With r²SCAN molecular dynamics, we obtain for the recoil ejection of OH from the surface of trimethylsilylated amorphous SiO₂ (2.1 OSiMe3 and 2.1 OH per nm²) (kick along the outward normal to the group OH as a whole, which has 1 O-Si bond to the surface and whose O lies 4.09 Å below the highest atom, 1.45 nm² cell at 0 K) (remark: not checked against measurements; a learned potential made the glass) an est. post-escape outward K.E. of OH (recoil energy 8.788 eV) of 0.51 eV.